compound; case; theory; remark; reactive adsorption energy from the gas (negative if exothermic) [eV]
acetic acid adsorbed on Si(100)-(2×1), with one H on each dimer atom; coverage 0.85 per nm², reacted: 1 of its O on 1 Si, 1 of its C on 1 Si, inserted into a surface bond, and in the surface 1 Si-Si bond opened; r2SCAN+rVV10; "not checked against measurements; other products may be lower"; -0.67
OH adsorbed on amorphous Al2O3 with 7.2 OH per nm²; coverage 0.90 per nm², reacted: OH2 (with H from the surface, on Al); rev-vdW-DF2//r2SCAN+rVV10; "not checked against measurements; one small patch, and a learned potential made the glass; the surface is metastable, as it has a lower form; other products may be lower"; -1.65
F2 adsorbed on silanol-terminated α-cristobalite SiO2(101), 4.9 single (non-geminal) silanols per nm²; coverage 0.61 per nm², reacted: split into F (on Si) and OHF (with OH from the surface, unbound), 1 F-F bond opened; ωB97M-V//r2SCAN+rVV10; "the same calculation in r2SCAN+rVV10 missed its lab check; other products may be lower"; -2.13
HF/aminated m-HfO2(001) (3.8 μ-NH2 and 3.8 μ-OH per nm²); coverage 0.95 per nm², reacted: split into F (on Hf) and H (on N), 1 F-H bond opened; r2SCAN+rVV10; "not checked against measurements; the surface is metastable, as it has a lower form; other products may be lower"; -2.19
MoO2Cl2 on θ = 0.25 ML O (hcp hollows, 2×2) on Ru(0001); coverage 0.99 per nm², reacted: split into MoO2Cl (on O and Ru) and Cl (on Ru), 1 Mo-Cl bond opened; vdW-DF2; "not checked against measurements; the product may have another structure in this method; other products may be lower"; -1.84